Calculated properties

crystal  symmetry  theory  result
ordered TaPtAl0.75In0.25  P-43m  r²SCAN  electron effective mass m* 0.20 mₑ
auric oxide (Au2O3)  Fdd2  PBEsol  calculated bandgap energy 0.90 eV